Computed values

compound, symmetry, case, theory, remark, result
CoPd₃(100) slab, I4/mmm, d_slab = 5.7 Å, DFT-LDA, -, net magnetic moment 0.76 μB per atom
Na₃LiNpO₅, Cm, -, HISS, doubtful, hole mass (harmonic mean over directions) 2.948 m_e
CsCl-type PdIn, -, "Fe atom occupying a Pd lattice site, with 12.5% iron", HSE12, -, density of states within about 0.4 eV of the Fermi level 0.274 states/eV per atom; spin polarisation near the Fermi level -5.32 %; largest spin moment on one atom 3.022 μB
CsMnTe2, P-1, "neutral Te vacancy (3-fold site), 32-atom cell, from the pure elements", PET-OMat-S (machine-learned potential), -, formation energy 1.28 eV